DFT-HSE06 predicts that interstitial C next to interstitial C in diamond cubic Si (Fd-3m) (charge -1, spin 1/2, about Cs symmetry) has an integrated spin density summed over all C sites of 0.60 electrons and an integrated spin density summed over all Si sites of 0.40 electrons.

PBEsol on HSE06 geometries gives C on Si's site next to Ge on Si's site in α-quartz SiO2 (P3221) (charge +1, spin 1/2, about C1 symmetry) an integrated spin density summed over all C sites of 0.00 electrons, an integrated spin density summed over all Ge sites of 0.00 electrons, an integrated spin density summed over all O sites of 1.01 electrons and an integrated spin density summed over all Si sites of -0.01 electrons.

r²SCAN on HSE06 geometries gives Fe on Si's site in 4H-SiC (P63mc) (4H polytype, charge +2, spin 1, on the hexagonal site of Si, about C3v symmetry) (remark: may be spin-contaminated) an integrated spin density summed over all C sites of -0.49 electrons, an integrated spin density summed over all Fe sites of 2.31 electrons and an integrated spin density summed over all Si sites of 0.18 electrons.

DFT-HSE06 predicts that a substitutional O impurity in carbon (C) (Fd-3m, #227) (charge state +1, total spin 1/2, approximate point group C3v) has an integrated spin density summed over all C sites of 0.92 electrons and an integrated spin density summed over all O sites of 0.08 electrons.